Computed values

1. monoclinic ordered Zn₀.₅Mg₀.₂₅Cd₀.₂₅S₀.₇₅Se₀.₂₅ [Pm]: PBEsol mean electronic relative permittivity 5.864, long-wavelength refractive index (mean over directions) 2.422